GGA-PBEsol predicts that InAlPAs [Pmm2] (+4.5% shear strain between [100] and [001]) (remark: doubtful) has a static dielectric constant of 13.3.